{"compound": "Ga3 La1 Ni1", "space_group": "I4mm", "system": "[001] axis strained uniaxially by +0.75%", "method": "PBEsol", "DOS near E_F (about ±0.2 eV) [states/eV per atom]": 0.501, "strain energy per atom [meV per atom]": 0.281, "stress along the uniaxial loading direction (positive for tension) [GPa]": 0.704}
{"compound": "Co1 Ni3 Se4", "space_group": "P-43m", "system": "(110) in-plane biaxial strain of -1.5%, no out-of-plane cell relaxation", "method": "HSE06", "remark": "doubtful", "maximum local spin moment [μB]": 2.154}
{"compound": "Ba2RuFeO6", "space_group": "Fm-3m", "system": "-0.75% uniaxial strain along [111]", "method": "HSE06", "calculated energy gap [eV]": 1.38}
{"compound": "C6 Nb3 Si2 W1", "space_group": "P3m1", "method": "r2SCAN", "unit-cell edge length a [Å]": 3.235, "cell parameter along the c axis [Å]": 16.82, "ρ_calc [g/cm³]": 6.432, "average distance from each atom to its closest neighbor [Å]": 1.986, "shortest C nearest-neighbour distance [Å]": 1.891, "maximum first-shell bond length around carbon [Å]": 2.117}